Computed values

When CH$_{3}$CH$_{2}$I(ads) → CH$_{2}$CH$_{2}$I(ads) + H(ads) on Mo(110) at an I precoverage of 5.3 nm⁻² (A = 1.12 nm²) is calculated with optB88-vdW//rev-vdW-DF2 (remark: the same calculation in rev-vdW-DF2 missed its lab check on clean surfaces' barriers; the barrier may be too high, as the path starts above the reactants' lowest state; any barrier to entering the layer is left out; the saddle is mainly another motion than the bond's breaking; further bonds break past the saddle), the apparent activation barrier, referenced to the gas-phase reactant is -0.23 eV.

When the reaction Ir(MeCp)(chd)* → Ir(chd)* + (MeCp)* on Ir(111) precovered with 5.6 NH per nm² (1.61 nm² cell, chd: 1,3-cyclohexadiene) is calculated with RPBE//rev-vdW-DF2 (remark: the layer has a lower arrangement that the search missed; the search may have missed a lower arrangement of the layer; DFT didn't follow the whole path), the apparent activation barrier, referenced to the gas-phase reactant is 2.56 eV.

When the reaction Rh(acac)(cod)* → Rh(cyclo[CH2CH2CHCHCH2CHCHCH])(acac)* + H* on Rh(111) precovered with 11.4 Al per nm² (1.57 nm² cell, acac: acetylacetonate, cod: 1,5-cyclooctadiene) is calculated with optB88-vdW//rev-vdW-DF2 (remark: the same calculation in rev-vdW-DF2 missed its lab check on clean surfaces' barriers; the layer has a lower arrangement that the search missed; the search may have missed a lower arrangement of the layer), the apparent activation barrier, referenced to the gas-phase reactant is -2.99 eV.

We ran rev-vdW-DF2 on the reaction Ti(N(CH3)2)3(Cp)* → Ti(N(CH3)2)3* + (Cp)* on Si-terminated C54-TiSi2(111) precovered with 17.6 Ti per nm² (1.82 nm² cell) (remark: this method missed its lab check on clean surfaces' barriers; the program warned about an electronic state) and found that its apparent activation barrier, referenced to the gas-phase reactant is -3.56 eV.

When the reaction chd* → cyclo[CH2CHCHCHCHCH]* + H* on Ru(0001) precovered with 1.3 dmbd per nm² (1.59 nm² cell, chd: 1,3-cyclohexadiene, dmbd: 2,3-dimethylbutadiene) is calculated with r2SCAN+rVV10//rev-vdW-DF2 (remark: the same calculation in rev-vdW-DF2 missed its lab check on clean surfaces' barriers; any barrier to entering the layer is left out), the apparent activation barrier, referenced to the gas-phase reactant is -2.49 eV.

We ran r2SCAN+rVV10//rev-vdW-DF2 on the reaction Ni(CH2CHCH2)(Cp)* → Ni(cyclo[CCHCHCHCH])(CH2CHCH2)* + H* on Ni/Si-terminated NiSi(111) precovered with 7.8 Ni per nm² (A = 1.16 nm²) (remark: the same calculation in rev-vdW-DF2 missed its lab check on clean surfaces' barriers) and found that its apparent activation barrier, referenced to the gas-phase reactant is -3.53 eV.